crystal, space group, system, method, remark, result, measured
TlF₃, Pnma, -, HSE06, doubtful: it includes the strain energy of another functional's geometry, formation energy from the elements -1.83 eV/atom, formation enthalpy = -573.2 kJ/mol (298 K)
MgAlB₄, P6/mmm, "substitutional Sn on the Mg site, substituted fraction x = 1/4", MS-B86bl, -, electronic density of states near the Fermi level (within about 0.4 eV) 0.106 states/eV per atom, -
Ag₃Al, -, "slab cut parallel to the (112̄0) plane, thickness t ≈ 9 Å", HSE12s, -, calculated bandgap 0.00 eV, -
Chevrel phase CeMo6Se8, R-3, "neutral Mo-on-Se antisite (3-fold site), 30-atom cell, from the pure elements", MS-PBEl, doubtful: it includes the strain energy of another functional's geometry, E_f 4.87 eV, -